Simulation summary

With r2SCAN+rVV10, we obtain for the reaction O-Cr(acac)2* + H2O → O-Cr(OH)(acac)* + Hacac (co-reactant's ligand exchange; following O-H* + Cr(acac)3 → O-Cr(acac)2* + Hacac; the grafted Cr is bonded to one O and one OH of the surface) on α-cristobalite SiO$_2$(101) with single silanols (one OH per surface Si) at 4.9 per nm² (1.63 nm² surface cell) (remark: the saddle may be that of another motion) a Cr-O distance at the transition state (a bond that the reaction breaks, longer of two) of 2.09 Å and a lower bound on the transition state's imaginary frequency of 151 cm-1.